DFT results

ScInAl in P-6m2, neutral In-on-Sc antisite defect (In_Sc), supercell of 36 atoms / TM / mean density of states in a window of roughly ±0.4 eV centred on EF: 0.446 states/eV per atom
Sc4Ag2ZnAl in R-3m, neutral Ag vacancy (V_Ag), 32-atom simulation cell, with respect to the elemental phases / LDA (remark: doubtful: it includes the strain energy of another functional's geometry) / ΔEf: 1.8 eV
Fe6Co5NiPt2 in Amm2 / r2SCAN / net spin moment: 2.0 μB/atom
In3FeIr4O14 in R-3m / PET-OMat-S (machine-learned potential) (remark: doubtful: the cell and its end members may not have kept one structure) / enthalpy of mixing ΔH_mix from the Fd-3m end members In2Ir2O7 and Fe2Ir2O7: -7.684 meV atom⁻¹